First-principles data

Hf4Se5Te3 (space group Cm), Cm order with 54% unlike pairs
functional: SevenNet-l3i5 (machine-learned potential)
remark: doubtful: it includes the strain energy of another functional's geometry
formation energy: -1.1 eV/atom

Ca2CdZnS4 (space group No. 123)
functional: GGA-PBE
formation energy: -1.2 eV/atom

Hf2Nb (space group No. 164)
functional: PET-OMat-S (machine-learned potential)
formation energy: 0.1 eV/atom

K2BiNbO6 (space group No. 123)
functional: GGA-PBEsol
formation energy: -1.8 eV/atom

SrPbTiSnO6 (space group No. 216)
functional: GGA-PBE
formation energy: -2.3 eV/atom

Na4CaTe2Cl2 (space group No. 139)
functional: SevenNet-l3i5 (machine-learned potential)
formation energy: -1.4 eV/atom

D022 HfAl3
functional: GGA-PBEsol
formation energy: -0.4 eV/atom

BaCr2O5 (space group C2/m)
functional: PBE+U
formation energy: -2.4 eV/atom

MoRu3 (space group No. 187)
functional: PET-OMat-S (machine-learned potential)
formation energy: 0.0 eV/atom

Hf2N2ClBr (space group No. 25)
functional: PET-OMat-S+D3(BJ) (machine-learned potential)
formation energy: -2.0 eV/atom

Ba4CaO5 (space group I4/mmm)
functional: GGA-PBE
formation energy: -2.5 eV/atom

Sr2ZrTiO6 (space group No. 25)
functional: GGA-PBEsol
formation energy: -3.3 eV/atom

Ga5BAs6 (space group No. 156)
functional: PET-OMat-S (machine-learned potential)
formation energy: -0.2 eV/atom

TiP (space group No. 194)
functional: r2SCAN+rVV10
remark: doubtful: it includes the strain energy of another functional's geometry
formation energy: -1.3 eV/atom
experiment: formation enthalpy = -282.8 kJ/mol, or -1.466 eV/atom (298 K, relative to red phosphorus)

TiSnS4 (space group No. 65)
functional: PET-OMat-S (machine-learned potential)
formation energy: -0.7 eV/atom

InGa3Al3Sb7 (space group No. 8)
functional: GGA-PBEsol
formation energy: -0.1 eV/atom

WTi3S3Se5 (space group No. 6)
functional: DFT-LDA
remark: doubtful: it includes the strain energy of another functional's geometry
formation energy: -1.0 eV/atom

ordered Zr0.5Ti0.5S2 (space group No. 59)
functional: MACE-MPA-0 (machine-learned potential)
formation energy: -1.3 eV/atom

Nb3C2 (space group No. 62)
functional: GGA-PBE
formation energy: -0.4 eV/atom

Sn2FeNbO6 (space group No. 123)
functional: DFT-LDA
remark: doubtful: it includes the strain energy of another functional's geometry
formation energy: -1.9 eV/atom

CuC2N2Te2, two-dimensional structure
functional: MACE-MPA-0 (machine-learned potential)
formation energy: 0.3 eV/atom

Ca6BiSiN2 (space group No. 225)
functional: DFT-LDA
formation energy: -1.1 eV/atom

Al4As3P (space group P-43m)
functional: GGA-PBEsol
formation energy: -0.5 eV/atom

HfNbTi2Si4 (space group No. 47)
functional: PET-OMat-S (machine-learned potential)
remark: doubtful: the cell's symmetry or starting geometry may have kept it from a lower structure
formation energy: -0.5 eV/atom

CsInSeTe (space group Fmmm)
functional: GGA-PBEsol
formation energy: -0.9 eV/atom

β-WSi2
functional: MACE-MPA-0 (machine-learned potential)
formation energy: -0.3 eV/atom
experiment: WSi2 (C11 tetragonal, I4/mmm): formation enthalpy = -22 kcal/mol

Li2Fe2CS (space group No. 99)
functional: PW91
remark: doubtful: it includes the strain energy of another functional's geometry
formation energy: -0.3 eV/atom

24R-SiC (space group No. 160)
functional: PET-OMAD-S (machine-learned potential)
formation energy: -0.3 eV/atom
experiment: SiC (β, cubic, F-43m): formation enthalpy = -65.3 kJ/mol (298 K)

TiVSi2 (space group No. 47)
functional: GGA-PBEsol
formation energy: -0.5 eV/atom

TlVC2 (space group No. 160)
functional: PET-OMat-S (machine-learned potential)
formation energy: 1.0 eV/atom

ScBi2TiO6 (space group R3)
functional: RPBE
remark: doubtful: it includes the strain energy of another functional's geometry
formation energy: -2.0 eV/atom

CuSbOSe (space group No. 160)
functional: WC
formation energy: -0.4 eV/atom